Computed values

chromia in R-3, no. 148 was studied in r2SCAN+U, where its electron mass (in the ab plane) equals 2.7 m_e and its electron mass (along c) equals 2.9 m_e.